Calculated properties

r²SCAN predicts that monoclinic Y2CoTi2N5 (C2/m) has a net moment of 0.20 μB per atom. r²SCAN gives Cu2TiO4 (C2/c) an energy of formation of -1.81 eV per atom. HSE06 predicts that BiRuO3F2 (C2/c) has a mean altermagnetic splitting in HSE06 of 0.219 eV. r2SCAN+rVV10 gives ZnWS4 (I-4) a calculated least direct gap of 1.34 eV.